Simulation summary

With DFT-r2SCAN, we obtain for Mg5 Zn2 (space group C2/c) a nearest neighbours (Mg–Zn) of 2.73 Å.
With r2SCAN+U, we obtain for Mg1 Mn4 O22 Si8 (space group P1) an elastic constant (C11) of 185 GPa, an elastic constant (C12) of 49.8 GPa, an elastic constant (C13) of 38.1 GPa, an elastic constant (C22) of 121 GPa, an elastic constant (C23) of 32.8 GPa and an elastic constant (C33) of 167 GPa.
With DFT-r2SCAN, we obtain for B1 Ca2 N2 (space group I4/mmm) a plasma frequency of 1.54 eV, a rms Fermi velocity of 2.24 ×10⁵ m/s, a resistivity times mean free path of 63.0 ×10⁻¹⁶ Ω m², a lowest plasma frequency of 1.40 eV, a highest plasma frequency of 1.79 eV and a resistivity times mean free path along best axis of 44.9 ×10⁻¹⁶ Ω m².
With r2SCAN shifted to the HSE06 gap, we obtain for Ca1 O3 Zr1 (space group R3c) an onset of direct absorption at 1 per μm of 6.18 eV, a theoretical onset above band gap of 0.11 eV, an onset of direct absorption at 10 per μm of 6.28 eV, a direct absorption at 589 nm of 0.00 per μm and an efficiency of an ideal solar cell 0.5 μm thick by direct absorption of 0.0 %.